Formula & Symmetry & System & Functional & Remark & Result \\
\hline
otherwise H-covered Si(111) & - & band of the bend of GeH bonded to three Si (2 modes per cell) at the reacting site before the step Cl* + H* → HCl(g) (at two neighbouring top atoms (Ge-Cl and Ge-H)), 1.2 nm² cell & r2SCAN+rVV10 & - & ω_harm (intensity-weighted mean) 570 cm-1; harmonic vibrational frequency upon H-to-D isotopic substitution 407 cm-1 \\
ferroelectric orthorhombic hafnium oxide & - & Si-Al pair (SiHf–AlHf), charge -1, C1 symmetry, local vibrational mode: the highest of 3, mainly a stretch of O-Si & RPBE at r2SCAN's lattice & its lab check passed, but had no case like this & harmonic wavenumber ν̃ 887 cm-1 \\
SiO2(101) (α-cristobalite, 4.9 single silanols/nm²) & - & band of the O-H stretch of OH bonded to Si (one mode per cell) at the reacting site before the step Ta-O-H* + HfCl4 → Ta-O-HfCl3* + HCl (earlier: TaCl5 binds at O-H and loses Cl as HCl, then H2O replaces the grafted group's Cl with OH, releasing HCl (four times)), 1.6 nm² cell & rev-vdW-DF2 & such values missed their lab check in r2SCAN+rVV10 & band position (harmonic approximation) 3634 cm-1 \\
bare Ru(0001) & - & band of the rock of CH2 bonded to C and Ru (mixed with the skeletal bend at CH bonded to two C, Pt and Ru; Ru-C stretch of CH bonded to two C, Pt and Ru; the lower in wavenumber of 2 such; one mode per cell) at the reacting site after the step Pt(MeCp)Me3 → C9H15Pt* + H* (Pt(MeCp)Me3 dissociates at a C-H bond of the ring's methyl), 1.0 nm² cell & r2SCAN+rVV10 & such values missed their lab check in r2SCAN+rVV10; the product may have lower forms & band position (harmonic approximation) 322 cm-1; harmonic vibrational frequency upon H-to-D isotopic substitution 278 cm-1 \\
zinc blende Si0.5Ge0.5 & - & vacancy-B pair (VSi–BSi), an ordered alloy, charge 0, Cs symmetry, local vibrational mode: the 3rd highest of 3, mainly a stretch of Ge-B & PBEsol at r2SCAN's lattice & the cell may be too small; may depend on the cell's size and k-points & harmonic wavenumber ν̃ 490 cm-1 \\
β-Si3N4(0001) with 6.0 NH2/nm² and 6.0 NH/nm² & - & band of the scissor of NH2 bonded to Hf (one mode per cell) at the reacting site before the step N-Hf(NH2)(NEtMe)2* + NH3 → N-Hf(NH2)2(NEtMe)* + HNEtMe (earlier: Hf(NEtMe)4 binds at N-H and loses NEtMe as HNEtMe, then NH3 replaces the grafted group's NEtMe with NH2, releasing HNEtMe), 1.5 nm² cell & PBEsol & such values missed their lab check in r2SCAN+rVV10 & band position (harmonic approximation) 1478 cm-1 \\
bare (-111) surface of monoclinic ZrO2 & - & band of the symmetric C-H stretch of CH3 bonded to Si (3 modes per cell) at the reacting site after the step SiMe3(NMe2) → SiMe3* + NMe2*, 1.3 nm² cell & r2SCAN+rVV10 & such values missed their lab check in r2SCAN+rVV10; the product may have lower forms & ω_harm (intensity-weighted mean) 3003 cm-1; fundamental frequency in the Morse oscillator model 2875 cm-1; harmonic vibrational frequency upon H-to-D isotopic substitution 2158 cm-1 \\
clean (111) surface of iridium & - & band of the symmetric C-H stretch of CH3 bonded to C (one mode per cell) at the reacting site before the step Et* + H* → C2H6 (earlier: C2H6 dissociates at a bond to H), 1.0 nm² cell & rev-vdW-DF2 & such values missed their lab check in r2SCAN+rVV10 & band position (harmonic approximation) 2865 cm-1 \\
OH-terminated amorphous InGaZnO4 (6.9 OH nm⁻²) & - & band of the Ga-O stretch of OH bonded to Ga (the higher in wavenumber of 2 such; one mode per cell) at the reacting site after the step O-ZrCl3* + H2O → O-ZrCl2(OH)* + HCl (earlier: ZrCl4 binds at O-H and loses Cl as HCl), 1.2 nm² cell & r2SCAN+rVV10 & such values missed their lab check in r2SCAN+rVV10; one small patch, and a learned potential made the glass; other bonds also changed, which the equation doesn't show; the product may have lower forms & band position (harmonic approximation) 675 cm-1; harmonic vibrational frequency upon H-to-D isotopic substitution 659 cm-1 \\
GaN(0001), with three Cl for every four top Ga atoms & - & band of the Ga-Cl stretch of Cl bonded to Ga (3 modes per cell), 1.0 nm² cell & rev-vdW-DF2 & the slab has an unscreened polarization field; less sure, as it couples to atoms that were held & ω_harm (intensity-weighted mean) 389 cm-1 \\
diamond-cubic Ge & Fd-3m & Bi on Ge's site next to interstitial H, at the measured lattice, charge 0, C3v symmetry, local vibrational mode: the 2nd highest of 2, a bend or wag of H across its bond to Ge, 2-fold degenerate & PBEsol & the cell may be too small & harmonic vibrational frequency (64-site supercell, single k-point) 689 cm-1 \\
bare (010)-oriented β-Ga2O3 surface & - & band of the antisymmetric C-H stretch of CH3 bonded to N (the higher in wavenumber of 2 such; 2 modes per cell) at the reacting site after the step SiMe3(NMe2) → SiMe3* + NMe2*, 1.4 nm² cell & rev-vdW-DF2 & such values missed their lab check in r2SCAN+rVV10; the product may have lower forms & ω_harm (intensity-weighted mean) 3056 cm-1 \\